Simulation summary

When gaseous MoCl4 is calculated with r²SCAN-D4//ωB97X-D3(BJ) (remark: the singlet is spin-contaminated, so the true gap may be twice this), the S–T gap (E_singlet − E_triplet) is 42.2 kJ mol⁻¹.
We ran ωB97M-V//ωB97X-D3(BJ) on gaseous IrHCl2 (remark: the singlet is spin-contaminated, so the true gap may be twice this; strong spin-orbit coupling is left out) and found that its S–T gap (E_singlet − E_triplet) is 21.3 kJ mol⁻¹.
When gaseous Mo(SiH3O)2F2 is calculated with ωB97M-V//ωB97X-D3(BJ), the S–T gap (E_singlet − E_triplet) is 35.3 kJ mol⁻¹.
We ran PBE0-D3(BJ)//ωB97X-D3(BJ) on gaseous MoF4 (remark: the singlet is spin-contaminated, so the true gap may be twice this) and found that its S–T gap (E_singlet − E_triplet) is 41.0 kJ mol⁻¹.
We ran PBE0-D3(BJ)//ωB97X-D3(BJ) on gaseous Co(OSi(NH2)3)(CO)2 (remark: a ground state's spin is unsure) and found that its S–T gap (E_singlet − E_triplet) is 13.1 kJ mol⁻¹.
When gaseous RhH(NH2)Cl3 is calculated with PBE0-D3(BJ)//ωB97X-D3(BJ) (remark: the singlet is spin-contaminated, so the true gap may be twice this; a species has a lower, rearranged form), the S–T gap (E_singlet − E_triplet) is 8.7 kJ mol⁻¹.
We ran PBE0-D3(BJ)//ωB97X-D3(BJ) on gaseous IrHCl4 (remark: the singlet is spin-contaminated, so the true gap may be twice this; strong spin-orbit coupling is left out) and found that its S–T gap (E_singlet − E_triplet) is 17.7 kJ mol⁻¹.
We ran ωB97M-V//PBE0-D3(BJ) on gaseous CoCp(CO)(NH3) (remark: a ground state's spin is unsure) and found that its singlet–triplet splitting, ES − ET is 9.4 kJ mol⁻¹.
We ran PBE0-D3(BJ)//ωB97X-D3(BJ) on gaseous Ni(HCOO)Cp (remark: the singlet is spin-contaminated, so the true gap may be twice this) and found that its S–T gap (E_singlet − E_triplet) is 28.2 kJ mol⁻¹.
When gaseous Rh(EtCp) is calculated with ωB97M-V//ωB97X-D3(BJ) (remark: the singlet is spin-contaminated, so the true gap may be twice this), the S–T gap (E_singlet − E_triplet) is 26.9 kJ mol⁻¹.
When gaseous IrO(acac) (acac: acetylacetonate) is calculated with ωB97M-V//ωB97X-D3(BJ) (remark: the singlet is spin-contaminated, so the true gap may be twice this; strong spin-orbit coupling is left out), the S–T gap (E_singlet − E_triplet) is 3.5 kJ mol⁻¹.
We ran r²SCAN-D4//ωB97X-D3(BJ) on gaseous MoClI3 (remark: the singlet is spin-contaminated, so the true gap may be twice this) and found that its S–T gap (E_singlet − E_triplet) is 40.0 kJ mol⁻¹.
We ran ωB97M-V//ωB97X-D3(BJ) on gaseous Ni(SiH3)Cp (remark: the singlet is spin-contaminated, so the true gap may be twice this) and found that its S–T gap (E_singlet − E_triplet) is 35.0 kJ mol⁻¹.
We ran r²SCAN-D4//ωB97X-D3(BJ) on gaseous MoOBr2 (remark: the singlet is spin-contaminated, so the true gap may be twice this) and found that its S–T gap (E_singlet − E_triplet) is 24.3 kJ mol⁻¹.
When gaseous Ru(acnac)2 (acnac: 4-methylamino-3-penten-2-onato) is calculated with ωB97M(2)//PBE0-D3(BJ), the singlet–triplet splitting, ES − ET is 19.3 kJ mol⁻¹.
We ran PBE0-D3(BJ)//ωB97X-D3(BJ) on gaseous RhO(acac) (acac: acetylacetonate) (remark: the singlet is spin-contaminated, so the true gap may be twice this) and found that its S–T gap (E_singlet − E_triplet) is 24.0 kJ mol⁻¹.
When gaseous Rh(HCOO)Cl2 is calculated with r²SCAN-D4//ωB97X-D3(BJ), the S–T gap (E_singlet − E_triplet) is 44.0 kJ mol⁻¹.
We ran PBE0-D3(BJ)//ωB97X-V on gaseous Ru(C6H6) (remark: the singlet is spin-contaminated, so the true gap may be twice this) and found that its S–T gap (E_singlet − E_triplet) is 33.7 kJ mol⁻¹.
We ran r²SCAN-D4//ωB97X-D3(BJ) on gaseous Ir(SiH3)Cl2 (remark: the singlet is spin-contaminated, so the true gap may be twice this; strong spin-orbit coupling is left out) and found that its S–T gap (E_singlet − E_triplet) is 24.1 kJ mol⁻¹.
We ran ωB97M-V//ωB97X-D3(BJ) on gaseous MoHBr3 (remark: the singlet is spin-contaminated, so the true gap may be twice this) and found that its S–T gap (E_singlet − E_triplet) is 38.4 kJ mol⁻¹.